With DFT (PBE), we obtain for Ge5SnN8 (space group Pm) an average distance from the Sn site to its 4 nearest neighbors of 2.006 Å.